DFT results

According to DFT-r2SCAN, Ag5ZnGa4 (space group C2/m) has a mean Bader basin volume (Ag) of 18.8 Å³, a mean Bader basin volume (Zn) of 13.7 Å³ and a mean Bader basin volume (Ga) of 16.8 Å³. At the DFT-r2SCAN level, BaO6Rh2 (space group No. 162) shows a mean Bader basin volume (Ba) of 25.4 Å³, a mean Bader basin volume (Rh) of 10.4 Å³ and a mean Bader basin volume (O) of 14.4 Å³. According to r2SCAN+rVV10, CsI6K2Na3 (space group No. 12) has a mean Bader basin volume (Cs) of 38.8 Å³, a mean Bader basin volume (K) of 23.3 Å³, a mean Bader basin volume (Na) of 10.7 Å³ and a mean Bader basin volume (I) of 59.7 Å³. At the DFT-r2SCAN level, AgAsCa (space group No. 194) shows a mean Bader basin volume (Ca) of 14.2 Å³, a mean Bader basin volume (Ag) of 23.1 Å³ and a mean Bader basin volume (As) of 29.8 Å³. According to DFT-r2SCAN, Ag2Zn (space group No. 139) has a mean Bader basin volume (Ag) of 17.6 Å³ and a mean Bader basin volume (Zn) of 13.0 Å³. According to DFT-r2SCAN, SrSiS3 (space group C2/m) has a mean Bader basin volume (Sr) of 19.9 Å³, a mean Bader basin volume (Si) of 5.7 Å³ and a mean Bader basin volume (S) of 30.9 Å³. According to r2SCAN+rVV10, La2Sb2Sc (space group No. 127) has a mean Bader basin volume (La) of 25.1 Å³, a mean Bader basin volume (Sc) of 22.7 Å³ and a mean Bader basin volume (Sb) of 38.7 Å³. According to r2SCAN+rVV10, BaSrSb2 (space group Cm) has a mean Bader basin volume (Ba) of 29.4 Å³, a mean Bader basin volume (Sr) of 22.4 Å³ and a mean Bader basin volume (Sb) of 48.5 Å³. At the DFT-r2SCAN level, Al4CaLaPd2 (space group No. 38) shows a mean Bader basin volume (Ca) of 14.8 Å³, a mean Bader basin volume (La) of 23.7 Å³, a mean Bader basin volume (Pd) of 32.6 Å³ and a mean Bader basin volume (Al) of 15.9 Å³. According to r2SCAN+U, CrCu3O6 (space group No. 146) has a mean Bader basin volume (Cu) of 8.8 Å³, a mean Bader basin volume (Cr) of 6.5 Å³ and a mean Bader basin volume (O) of 10.7 Å³. At the DFT-r2SCAN level, CuNi3Si6 (space group No. 166) shows a mean Bader basin volume (Ni) of 13.2 Å³, a mean Bader basin volume (Cu) of 13.2 Å³ and a mean Bader basin volume (Si) of 13.0 Å³. At the r2SCAN+rVV10 level, AgBi2S5Sn (space group No. 36) shows a mean Bader basin volume (Ag) of 20.3 Å³, a mean Bader basin volume (Bi) of 23.4 Å³, a mean Bader basin volume (Sn) of 18.1 Å³ and a mean Bader basin volume (S) of 25.8 Å³. At the DFT-r2SCAN level, ClCuHgSe (space group No. 55) shows a mean Bader basin volume (Cu) of 15.9 Å³, a mean Bader basin volume (Hg) of 24.7 Å³, a mean Bader basin volume (Se) of 26.1 Å³ and a mean Bader basin volume (Cl) of 28.9 Å³. According to DFT-r2SCAN, BaRhSi3 (space group No. 107) has a mean Bader basin volume (Ba) of 22.8 Å³, a mean Bader basin volume (Rh) of 21.4 Å³ and a mean Bader basin volume (Si) of 17.6 Å³. According to r2SCAN+rVV10, GeLa6S3Se2 (space group No. 12) has a mean Bader basin volume (La) of 23.1 Å³, a mean Bader basin volume (Ge) of 34.7 Å³, a mean Bader basin volume (Se) of 32.7 Å³ and a mean Bader basin volume (S) of 28.9 Å³. At the r2SCAN+rVV10 level, AlCrSe3 (space group No. 11) shows a mean Bader basin volume (Al) of 6.4 Å³, a mean Bader basin volume (Cr) of 10.8 Å³ and a mean Bader basin volume (Se) of 33.3 Å³.